We ran B3LYP-D4/C-PCM with 12 explicit outer waters on [Cd(H$_{3}$SiO$_{4}$)$_{2}$(H$_{2}$O)$_{4}$] dissolved in water (octahedral, singlet, ligand bound by 2 O, protonated at O ×6; ligand, in any protonation state: silicate) and found that its d$_{av}$(Cd–O_ligand) is 2.269 Å, its mean bond length ⟨Cd–O$_{w}$⟩ is 2.391 Å, its H-bond count with outer waters (solute as donor) is 8 and its number of hydrogen bonds accepted from outer-sphere water molecules is 7.